Simulation summary

At the HSE06 level, interstitial O in amorphous In-Ga oxide (In:Ga = 1:1) (at a site where it rests at charge 0 as a peroxide ion, with O bonded to Ga at 1.91 Å, In at 2.34 Å, and O bonded to In at 2.13 Å, In at 2.28 Å, Fermi level at the conduction band minimum, against ½O2) (remark: a learned potential made the glass; not checked against measurements, and a related check on crystals missed; a single hole may be bound too weakly; one site in one model; includes a lasting rearrangement of the glass) shows a formation energy of the defect in the -1 charge state of 0.04 eV.
According to optB88-vdW//rev-vdW-DF2, Ru(cyclo[C(CHCH3)CHCHCHCH])(dmpd) adsorbed on Ru(0001) (dmpd: 2,4-dimethylpentadienyl) (remark: the same calculation in rev-vdW-DF2 missed its lab check) has a formation energy E_f with respect to solid ruthenium and gaseous CH4 and H2 of 10.67 eV.
At the rev-vdW-DF2 level, MoI(ads) on O-precovered Mo(110) with an O areal density of 6.2 × 10^14 cm⁻² (1.12 nm² of surface per periodic cell) (remark: this method missed its lab check on clean surfaces) shows a formation energy E_f with respect to solid molybdenum and gaseous HI and H2 of -0.23 eV.
At the RPBE//rev-vdW-DF2 level, NH2* on Rh(211) (remark: the same calculation in rev-vdW-DF2 missed its lab check) shows a formation energy relative to NH3(g) and H2(g) of -0.52 eV.
At the HSE06 level, one N atom replacing one O atom in a-InGaZnO4 at a reduced density of 5.53 g/cm³ (O site coordinated by one Ga (1.90 Å), two Zn (2.02, 2.12 Å) and one In (2.11 Å) in the pristine host, Fermi level at CBM, relative to ½N2 and ½O2) (remark: a learned potential made the glass; not checked against measurements, and a related check on crystals missed; a single hole may be bound too weakly; one site in one model) shows a formation energy of the defect in the 0 charge state of 4.95 eV.
At the optB88-vdW//rev-vdW-DF2 level, adsorbed Ir(CO)3 on the Si-terminated (011) facet of IrSi (axes chosen so that b < a < c) (remark: the same calculation in rev-vdW-DF2 missed its lab check) shows a formation energy w.r.t. Ir(s) + CH4(g) + H2O(g) + H2(g) of 3.74 eV.
According to HSE06 (relaxed in HSE06), an interstitial H2 molecule in amorphous In-Ga-Zn oxide (In:Ga:Zn = 1:3:2) (mean over positions adjacent to cavities, electron chemical potential at the CBM, measured from H2 gas) (remark: a learned potential made the glass; not checked against measurements) has a ΔEf of undissociated H2 in the 0 charge state of 0.23 eV.
According to optB88-vdW//rev-vdW-DF2, Ir(cyclo[CCHCHCHCH])(CH2CHCHCH2) adsorbed on Ir(211) (remark: the same calculation in rev-vdW-DF2 missed its lab check) has a formation energy E_f with respect to solid iridium and gaseous CH4 and H2 of 6.03 eV.
According to HISS, interstitial oxygen in amorphous indium zinc oxide (In:Zn = 1:1) (at a site where it rests at charge 0 as a peroxide ion, with O bonded to Zn at 1.97 Å, In at 2.33 Å, In at 2.40 Å, and O bonded to In at 2.17 Å, Zn at 2.35 Å, In at 2.38 Å, Fermi level at the conduction band minimum, against ½O2) (remark: a learned potential made the glass; not checked against measurements, and a related check on crystals missed; one site in one model) has a formation energy of the defect in the 0 charge state of 0.69 eV and a formation energy of the defect in the -2 charge state of -0.97 eV.
According to RPBE//rev-vdW-DF2, Al(N(CH3)2)(CH3O)(ads) on Al3Ta(110) with outermost Al layer (remark: the same calculation in rev-vdW-DF2 missed its lab check) has a ΔEf (vs. Al(s), CH4(g), NH3(g), H2O(g), H2(g)) of 1.92 eV.
According to optB88-vdW//rev-vdW-DF2, Ru(CH3C(CH2)C(CH2)CH2)(CO)3 on the Al termination of RuAl(100) (remark: the same calculation in rev-vdW-DF2 missed its lab check; some starts fell apart, so it may be short-lived) has a formation energy w.r.t. Ru(s) + CH4(g) + H2O(g) + H2(g) of 8.59 eV.
At the DD-PBE0 level, F occupying the oxygen site in amorphous 3:1:1 In-Ga-Zn oxide (O site with original O–In bond lengths of 2.12, 2.24, 2.34 and 2.37 Å, EF at the CBM, referenced to ½F2 and ½O2) (remark: a learned potential made the glass; not checked against measurements; one site in one model; the ion has left its site, so it's more like an interstitial near a neutral vacancy) shows a formation energy of the defect in the -1 charge state of 0.43 eV.
At the rev-vdW-DF2 level, SiHI2 adsorbed on the Si-terminated CoSi2(111) surface precovered with 16.1 Si atoms/nm² (1.12 nm² of surface per periodic cell) (remark: this method missed its lab check on clean surfaces) shows a formation energy relative to HI(g), SiH4(g) and H2(g) of -2.33 eV.
At the HSE06 (relaxed in HSE06) level, Cl on O's site in amorphous In-Ga-Zn oxide (In:Ga:Zn = 3:2:1) (at an O site originally bonded to Ga at 1.88 Å, Ga at 1.89 Å, In at 2.25 Å, In at 2.29 Å, Fermi level at the conduction band minimum, against ½Cl2 and ½O2) (remark: a learned potential made the glass; not checked against measurements; one site in one model) shows a formation energy of the defect in the +1 charge state of 2.92 eV and a formation energy of the defect in the -1 charge state of 3.35 eV.
According to rev-vdW-DF2, Al(N(CH3)2)(acac) adsorbed on Al/Sc-terminated Al3Sc(111) (acac: acetylacetonate) (remark: this method missed its lab check) has a ΔEf (vs. Al(s), CH4(g), H2O(g), NH3(g), H2(g)) of 3.60 eV.
According to r2SCAN+rVV10//rev-vdW-DF2, Ni(PF3)2 on the Si-terminated (111) surface of NiSi2 (remark: the same calculation in rev-vdW-DF2 missed its lab check) has a formation energy w.r.t. Ni(s) + HF(g) + PH3(g) + H2(g) of -5.17 eV.